With r2SCAN meta-GGA, we obtain for K2WO2F4 (C2/m) a nearest-neighbour bond length d(W–O) of 1.81 angstrom, a nearest-neighbour bond length d(W–F) of 1.92 angstrom and a nearest-neighbour bond length d(K–F) of 2.81 angstrom.
With r2SCAN meta-GGA, we obtain for KAgF3 (potassium silver trifluoride) (Pnma) a nearest-neighbour bond length d(Ag–F) of 2.08 angstrom and a nearest-neighbour bond length d(K–F) of 2.69 angstrom.
Calculations on Hf3Pd2AuAl3 (P-62m) with r2SCAN meta-GGA yield a nearest-neighbour bond length d(Pd–Al) of 2.59 angstrom, a nearest-neighbour bond length d(Au–Al) of 2.62 angstrom and a nearest-neighbour bond length d(Hf–Pd) of 2.84 angstrom.
With r2SCAN meta-GGA, we obtain for AcAgOS (P4/nmm) a nearest-neighbour bond length d(Ac–O) of 2.46 angstrom and a nearest-neighbour bond length d(Ag–S) of 2.68 angstrom.
With r²SCAN+rVV10, we obtain for Pb2ZnO2Cl2 (C2/m) a nearest-neighbour bond length d(Zn–O) of 1.88 angstrom, a nearest-neighbour bond length d(Pb–O) of 2.34 angstrom and a nearest-neighbour bond length d(Zn–Cl) of 2.69 angstrom.
Calculations on BaBiMgF7 (P21/c) with r2SCAN meta-GGA yield a nearest-neighbour bond length d(Mg–F) of 1.91 angstrom, a nearest-neighbour bond length d(Bi–F) of 2.21 angstrom and a nearest-neighbour bond length d(Ba–F) of 2.65 angstrom.
With r²SCAN+U, we obtain for BaV(AsO4)2 (C2/m) a nearest-neighbour bond length d(As–O) of 1.66 angstrom, a nearest-neighbour bond length d(V–O) of 1.86 angstrom and a nearest-neighbour bond length d(Ba–O) of 2.75 angstrom.
With r2SCAN meta-GGA, we obtain for Ca2Cu9Zn3 (C222) a shortest Cu–Cu distance of 2.43 angstrom, a nearest-neighbour bond length d(Cu–Zn) of 2.47 angstrom, a shortest Zn–Zn distance of 2.47 angstrom and a nearest-neighbour bond length d(Ca–Cu) of 2.78 angstrom.
With r2SCAN meta-GGA, we obtain for Sc2RhPd5 (Pbam) a nearest-neighbour bond length d(Sc–Pd) of 2.76 angstrom, a nearest-neighbour bond length d(Sc–Rh) of 2.76 angstrom and a shortest Pd–Pd distance of 2.80 angstrom.
With r²SCAN+rVV10, we obtain for Rb4PdP2S8 (P-1) a nearest-neighbour bond length d(P–S) of 2.01 angstrom, a nearest-neighbour bond length d(Pd–S) of 2.34 angstrom and a nearest-neighbour bond length d(Rb–S) of 3.27 angstrom.
Calculations on Ca3Ga4Si2 (C2/m) with r2SCAN meta-GGA yield a shortest Ga–Ga distance of 2.39 angstrom, a nearest-neighbour bond length d(Ga–Si) of 2.39 angstrom and a nearest-neighbour bond length d(Ca–Ga) of 3.16 angstrom.
Calculations on NiP4 (P21/c) with r2SCAN meta-GGA yield a shortest P–P distance of 2.21 angstrom and a nearest-neighbour bond length d(Ni–P) of 2.30 angstrom.